Calculated properties

DFT (PBEsol) gives a neutral vacant Cr site in K₂PbCr₂O₈ (potassium lead chromium oxide) [R3̄m, No. 166] (26-atom supercell, referenced to the pure elements) a formation energy of 10.46 eV. r2SCAN+rVV10 gives Fe incorporated on the Ti sublattice in corundum-type dititanium trioxide [R3̄c, No. 167] (substituted fraction x = 1/16) a substitutional energy of 3.24 eV.